First-principles data

trigonal Hf3SSe4Te (P3m1, trigonal), neutral Se vacancy defect (site 2 of 4), 36-atom simulation cell
functional: PBE+D3(BJ)
average outward relaxation of the first-neighbor shell around the defect: 0.043 Å
maximum change in position of a host atom: 0.043 Å